r2SCAN meta-GGA predicts that ZnAlGe5P3 in Imm2 has a modulus of rigidity (G) of 51 GPa and a modulus of elasticity of 127 GPa.
DFT (PBEsol) predicts that PbIn8O8 in Fm-3m has a modulus of rigidity (G) of 12 GPa and a modulus of elasticity of 36 GPa.
r2SCAN meta-GGA gives Ni2O3 in R-3c a modulus of rigidity (G) of 86 GPa and a modulus of elasticity of 229 GPa.
DFT (PBEsol) predicts that Y3CS in C2/m has a modulus of rigidity (G) of 54 GPa and a modulus of elasticity of 133 GPa.
DFT (PBEsol) predicts that Zr2B2N in R-3m has a modulus of rigidity (G) of 202 GPa and a modulus of elasticity of 480 GPa.
r2SCAN meta-GGA predicts that Sr3CaHgSi in P21/m has a modulus of rigidity (G) of 16 GPa and a modulus of elasticity of 40 GPa.
r2SCAN+U gives Mn4Al3As3TeSe3 in Pmn21 a modulus of rigidity (G) of 24 GPa and a modulus of elasticity of 63 GPa.
r2SCAN meta-GGA predicts that ZrSn2O6 in C2/m has a modulus of rigidity (G) of 55 GPa and a modulus of elasticity of 146 GPa.
r2SCAN meta-GGA gives ScIr3B in P-6m2 a modulus of rigidity (G) of 51 GPa and a modulus of elasticity of 143 GPa.
r2SCAN meta-GGA gives Ca4DyO5 in P63/mmc a modulus of rigidity (G) of 85 GPa and a modulus of elasticity of 206 GPa.
r2SCAN meta-GGA predicts that Sc2WC2N in P63/mmc has a modulus of rigidity (G) of 135 GPa and a modulus of elasticity of 343 GPa.
r2SCAN+U gives Ca3Cu2O5 in Immm a modulus of rigidity (G) of 71 GPa and a modulus of elasticity of 180 GPa.
r2SCAN+rVV10 predicts that ordered W0.5Mo0.5O3 in Pm has a modulus of rigidity (G) of 55 GPa and a modulus of elasticity of 131 GPa.
r2SCAN meta-GGA predicts that pyrochlore AlF3 has a modulus of rigidity (G) of 62 GPa and a modulus of elasticity of 149 GPa.
r2SCAN meta-GGA gives Sr2B3C12PN3 in P321 a modulus of rigidity (G) of 82 GPa and a modulus of elasticity of 197 GPa.
r2SCAN+rVV10 predicts that LiBaN in P213 has a modulus of rigidity (G) of 24 GPa and a modulus of elasticity of 60 GPa.